Simulation summary

CHGNet 0.3.0+D3(BJ) (machine-learned potential) gives Sn2GeSe6 (space group C2/m) (+1.2% biaxial strain in the (001) plane) a volume of 23.9 Å3/atom.
DFT-PBEsol predicts that cubic TiBaO$_3$ has a lowest zone-centre optic mode frequency (negative when imaginary) of -197.9 cm⁻¹ and a mean electronic dielectric constant ε$_∞$ of 6.768. Experimentally, TiBaO3 (P4mm) has an electronic permittivity of 5.4.
DFT-PBEsol gives VLiF$_4$ (space group I4$_1$/a, tetragonal) (spins alternating (001) planes) a lattice parameter a of 4.851 Å, a lattice constant c of 9.711 Å, a crystallographic density D$_x$ of 3.892 g/cc and an average nearest-neighbour interatomic distance of 1.949 Å.
PET-OMat-S (machine-learned potential) gives Pd4Au3Ag2In3 (space group P-3m1) (at 12 GPa) a volume of 16.3 Å3/atom.
PET-OMat-S (machine-learned potential) predicts that WHfLi$_2$O$_6$ (space group R3, rhombohedral) has a K$_0$ of 130 GPa.
DFT-PBE predicts that V$_2$NbTaO$_{10}$ (space group P4, tetragonal) (remark: doubtful) has an electron effective mass m* of 0.94 m_e.
DFT-PBEsol predicts that Al$_2$Co$_9$Pt (space group P$\bar{3}$m1, trigonal) (at 2.5 GPa) has a volume of 11.1 Å3/atom.
DFT-PBE gives ordered Ga$_{0.4}$Al$_{0.6}$As (space group I$\bar{4}$m2, tetragonal) (+1.6% biaxial strain in the (001) plane) a strain perpendicular to the (001) plane of -1.474 %.
WC gives InAlAsBi (space group R3m, rhombohedral) a ΔH$_f$ of -0.09 eV atom⁻¹.
r²SCAN+rVV10 predicts that SnBi$_2$PbO$_6$ (space group P4/mmm, tetragonal) (at 1.5 GPa) has a calculated E$_g$ of 0.00 eV.
DFT-PBE predicts that Ni$_3$PdGe$_2$Si$_2$ (space group Pm, monoclinic) (+0.75% biaxial strain in the (010) plane) has a mean density of states in a window of roughly ±0.2 eV centred on E$_F$ of 0.309 states/eV per atom, an E(ε) − E(0) of 0.793 meV per atom and an average in-plane stress (σ$_{xx}$ + σ$_{yy}$)/2 (tensile > 0) of 0.859 GPa.
DFT-PBEsol predicts that Fe$_2$BaP$_2$Br$_2$ (space group C2/m, monoclinic) has a volume of 21.8 Å3/atom.
DFT-PBEsol predicts that Zn3InGaO6 (space group R3m) (+3.6% uniaxial strain along [1-100]) has a harmonic average of the effective mass of holes over crystal directions of 0.917 m_e, an E(ε) − E(0) of 6.735 meV per atom and a uniaxial tensile stress (negative in compression) of 5.199 GPa.
DFT-PBEsol gives B2 ZnAg (+2% biaxial strain in the (001) plane) a mean density of states in a window of roughly ±0.2 eV centred on E$_F$ of 0.246 states/eV per atom and an avg. Fermi velocity v$_F$ of 14.08 10⁵ m/s.
GFN1-xTB (tight binding) predicts that Ge5Si3 (space group P3m1) has a calculated E$_g$ of 0.22 eV.
DFT-PBEsol gives In$_2$YN$_3$ (space group P$\bar{3}$m1, trigonal) an electron effective mass m* of 0.13 m_e.
PET-OMat-S (machine-learned potential) gives NiMoRu$_2$ (space group P2/m, monoclinic) a ΔH$_f$ of 0.21 eV atom⁻¹.
PET-OMat-S (machine-learned potential) predicts that MoFeBa$_2$Se$_6$ (space group I4/m, tetragonal) has a ΔH$_f$ of -0.86 eV atom⁻¹.
LDA+SOC predicts that C15 HfW2 (space group Fd-3m) (+3% uniaxial strain along [111]) has a mean density of states in a window of roughly ±0.2 eV centred on E$_F$ of 0.495 states/eV per atom.
LAK gives AlCu$_2$Ni (space group F$\bar{4}$3m, cubic) a mean density of states in a window of roughly ±0.2 eV centred on E$_F$ of 0.404 states/eV per atom and an avg. Fermi velocity v$_F$ of 8.118 10⁵ m/s.
DFT-PBE gives ordered FeGa$_{1.5}$Al$_{1.5}$ (space group P2/m, monoclinic) a shortest Fe–neighbor distance in the first coordination shell of 2.369 Å and a longest center-to-vertex distance in the Fe coordination polyhedron of 2.769 Å.
DFT-HSE06 predicts that Mg5Zn3O8 (space group R3m) has a calculated E$_g$ of 4.24 eV.
rSCAN predicts that Mg (space group Im-3m) has a mean density of states in a window of roughly ±0.2 eV centred on E$_F$ of 0.394 states/eV per atom.
revPBE gives HfYC$_4$ (space group Pmmm, orthorhombic) (+1% biaxial strain in the (001) plane) a mean density of states in a window of roughly ±0.2 eV centred on E$_F$ of 0.203 states/eV per atom.